Calculations on SiTeS (I212121) with r2SCANh (remark: doubtful: it includes the strain energy of another functional's geometry) yield an enthalpy of mixing ΔH_mix from the I-42d end members SiS₂ and SiTe₂ of 39.98 meV per atom.